DFT results

step in which adsorbed CH2CH(C)O and adsorbed O react to give adsorbed CHCH(C)O and adsorbed OH on Rh(211)
functional: harmonic transition-state theory on rev-vdW-DF2
remark: this method missed its lab check on barriers
log10 of the forward rate constant in site⁻¹ s⁻¹ at 200 °C and unit coverages: -1.5
log10 of the forward rate constant in site⁻¹ s⁻¹ at 300 °C and unit coverages: 1.0
log10 of the forward rate constant in site⁻¹ s⁻¹ at 400 °C and unit coverages: 2.9
log10 of the reverse rate coefficient in s⁻¹ per surface site at 300 °C, for unit coverages of the reacting species: 1.5

SiHOC(CH3)(CHC(CH3)(O))(a) → SiOC(CH3)(CHC(CH3)(O))(a) + H(a) on iridium(111)
functional: harmonic transition-state theory on rev-vdW-DF2
remark: this method missed its lab check on barriers
decadic logarithm of the forward rate coefficient in s⁻¹ at 200 °C: 9.7
decadic logarithm of the forward rate coefficient in s⁻¹ at 300 °C: 10.3
decadic logarithm of the forward rate coefficient in s⁻¹ at 400 °C: 10.7
log10 of the reverse rate coefficient in s⁻¹ per surface site at 300 °C, for unit coverages of the reacting species: 9.9

the reaction Ru(PhEt)(chd)* → Ru(cyclo[CH2CHCHCHCHCH])(PhEt)* + H* on Ru(10-15), PhEt: ethylbenzene, chd: 1,3-cyclohexadiene
functional: harmonic transition-state theory on r2SCAN+rVV10//rev-vdW-DF2
remark: the same calculation in rev-vdW-DF2 missed its lab check on barriers; a bond is so stretched that an adsorbate may be little more than its pieces
decadic logarithm of the forward rate coefficient in s⁻¹ at 200 °C: 10.8
decadic logarithm of the forward rate coefficient in s⁻¹ at 300 °C: 11.2
decadic logarithm of the forward rate coefficient in s⁻¹ at 400 °C: 11.5

breakup of surface-bound CH3CH into an adsorbed CH2CH fragment and one hydrogen adatom on the scandium/silicon-terminated (010) face of ScSi (c the shortest axis, b the longest)
functional: harmonic transition-state theory on rev-vdW-DF2
remark: this method missed its lab check on barriers
decadic logarithm of the forward rate coefficient in s⁻¹ at 200 °C: 8.4
decadic logarithm of the forward rate coefficient in s⁻¹ at 300 °C: 9.1
decadic logarithm of the forward rate coefficient in s⁻¹ at 400 °C: 9.6
log10 of the reverse rate coefficient in s⁻¹ per surface site at 300 °C, for unit coverages of the reacting species: 5.3